We ran mBEEF on Se_Te (next to 6 Te) in tetragonal PbTe3 (P4/nmm, tetragonal) (1 out of 24) and found that its density of states within about 0.4 eV of the Fermi energy is 0.422 states/eV per atom.
When orthorhombic V4NiGa (Cmmm, orthorhombic) is calculated with HSE06, the computed E_gap is 0.00 eV.
When the monoclinic FeCo6Ga3(010) surface (P2_1/m, monoclinic) (d_slab = 4.0 Å) is calculated with HSE06, the vacuum work function is 4.39 eV.
When Pd_Cd in chalcopyrite cadmium silicon diphosphide (1 out of 10) is calculated with HSE06, the unit cell dimension a is 5.698 Å, the unit-cell parameter c is 10.31 Å, the mean distance between the dopant and its 4 nearest neighbours is 2.386 Å and the ΔV/V (per-atom volumes) is -1.545 %.
When trigonal IrRh6Co7 (P3m1, trigonal) is calculated with PBEsol+SOC, the density of states within about 0.4 eV of the Fermi energy is 1.288 states/eV per atom, the maximum site-projected spin moment is 1.826 μ_B and the highest atom-resolved orbital moment m_L in absolute value is 0.098 μ_B.
When MgCu2SiTe3S (Pc) is calculated with r2SCAN (remark: doubtful), the harmonic average of the effective mass of holes over crystal directions is 0.494 m_e.
When Bi_Pb (next to 5 S and 1 Se) in triclinic Pb7SnS6Se2 (P-1, triclinic) (1 out of 14) is calculated with HSE06 (remark: doubtful: the cells may differ in a second way, such as a distortion that only some of them made, so their differences needn't come from the stated change), the computed widest band gap in the vicinity of the Fermi level is 0.613 eV and the computed energy gap between occupied and unoccupied states is 0.000 eV.
When the tetragonal Rb2NiCl5(100) surface (I4mm, tetragonal) (d_slab = 17.6 Å) is calculated with LDA, the maximum site-projected spin moment is 0.639 μ_B.
When orthorhombic Ta12AgIr14 (Fmm2, orthorhombic) is calculated with BEEF-vdW, the density of states within about 0.4 eV of the Fermi energy is 0.701 states/eV per atom.
We ran PBEsol on a slab cut parallel to the (0001) plane of IrZn2Ge (~8 Å thick, indexed on the ordered crystal's axes, outermost Zn replaced by Cu) and found that its ⟨d_NN⟩ is 2.465 Å, its thickness d from the bottommost to the topmost atom is 6.119 Å and its separation between a replacement atom and the closest atom in the rest of the thin film is 2.442 Å.
When the tetragonal CoNi2Cu2Al5(110) surface (P4mm, tetragonal) (d_slab = 8.2 Å) is calculated with optPBE-vdW (remark: doubtful: it includes the strain energy of another functional's geometry), the surface energy σ is 1.36 J m-2.
When a neutral Pb vacancy (site 2 of 4) in Pb7SeTe6 (I4/mmm) (28-atom cell, from the pure elements) is calculated with LDA (remark: doubtful: it includes the strain energy of another functional's geometry), the E_f is 1.75 eV.
When the tetragonal LaZr2Ga2(100) surface (I4/mmm, tetragonal) (d_slab = 4.3 Å) is calculated with HSE06, the computed E_gap is 0.00 eV.
When orthorhombic Mn2PtCu (F222, orthorhombic) is calculated with r2SCAN+rVV10 (remark: not the ground state), the density of states within about 0.4 eV of the Fermi energy is 0.423 states/eV per atom, the spin polarisation in the vicinity of the Fermi level is -29.48 % and the maximum site-projected spin moment is 4.040 μ_B.
When the tetragonal Rh5CoAl4(110) surface (P4/mmm, tetragonal) (d_slab = 4.2 Å) is calculated with HSE06, the magnetization M is 0.36 Bohr magnetons per atom.
When C_N in tetragonal Nb8N (P4_2/mnm, tetragonal) (1 out of 4) is calculated with r2SCAN, the unit cell dimension a is 9.614 Å, the unit-cell parameter c is 3.265 Å, the mean distance between the dopant and its 6 nearest neighbours is 2.191 Å and the ΔV/V (per-atom volumes) is 0.290 %.
When Ca_Mg in rhombohedral MgY3O (R-3m, rhombohedral) (1 out of 7) is calculated with PET-OMAD-S (machine-learned potential), the substitution energy is 1.32 eV.
When the half-Heusler ZrNiGe(110) surface (d_slab = 10.3 Å) is calculated with MACE-MPA-0 (machine-learned potential), the surface energy σ is 1.85 J m-2.
We ran r2SCAN+D3(BJ)+SOC on F_N in tetragonal CuPN2 (I-42d, tetragonal) (1 out of 16) (remark: doubtful: it includes the strain energy of another functional's geometry) and found that its substitution energy is 0.43 eV.
When the cubic MgZrIrAl(110) surface (F-43m, cubic) (d_slab = 4.5 Å) is calculated with vdW-DF-cx, the E_vac − E_CBM is 3.20 eV.
We ran PBEsol on trigonal PdNi5 (P-3m1, trigonal) and found that its magnetization M is 0.58 Bohr magnetons per atom.
When monoclinic Cd2Hf2Pt3 (Cm, monoclinic) is calculated with HSE06, the mean atomic volume is 19.1 Å³/atom.
When the tetragonal Cs2SnCl4Br2(100) surface (I4/mmm, tetragonal) (d_slab = 3.8 Å) is calculated with LDA, the E_vac − E_CBM is 4.14 eV.
When trigonal Cs2FeF6 (P-3m1, trigonal) is calculated with PBEsol, the mean atomic volume is 17.9 Å³/atom.
When Pt7PdGe3Si5 (Pm) is calculated with r2SCAN, the density of states within about 0.4 eV of the Fermi energy is 0.249 states/eV per atom.
When orthorhombic CaZnIn2N2 (Imma, orthorhombic) is calculated with PET-OMAD-S (machine-learned potential), the ΔH_f is -0.08 eV/atom.
We ran r2SCAN on the (11-20) surface of Sc4Pt2CuZn (R-3m) (9.2 Å film) and found that its vacuum work function is 3.65 eV.
When Y_In in fluorite-type AuIn2 (1 out of 16) is calculated with LDA (remark: doubtful: it includes the strain energy of another functional's geometry), the substitution energy is -1.00 eV.
When a (0001) film of TiCo3 (about 8 Å thick) is calculated with PBEsol, the computed E_gap is 0.00 eV.
When Ti8C4N3O (R-3m) is calculated with r2SCAN, the unit cell dimension a is 6.045 Å and the unit-cell parameter c is 14.91 Å.
When Cd substituting for Ag in ScPt2Ag (I4/mmm) (1 in 8) is calculated with SG4, the substitution energy is -0.33 eV.
We ran optB86b-vdW on trigonal Al8GaB15P24 (P3m1, trigonal) and found that its computed widest band gap in the vicinity of the Fermi level is 0.220 eV and its computed energy gap between occupied and unoccupied states is 0.220 eV.